First-principles data

- InAsSe (C2/m), wavelength: 850, thickness: 600, diameter: 5, bias: 1.2, gap: HSE06, bands: hse06: AMSET (on HSE06's bands) mobility of electrons in the photodiode 297.0 cm²/(V s), mobility of holes in the photodiode 140.0 cm²/(V s)
- LiNi3O4 (C2/m): HSE (remark: the magnetic order is undecided) net moment 0.0 μB per atom
- ordered Mg0.8Zn0.2Se (R3m): DD-r2SCANH with spin-orbit coupling excess of the least direct gap over the band gap by DD-r2SCANH 0.00 eV
- Ca2ZrO4 (Pbca): HSE calculated least direct gap 5.66 eV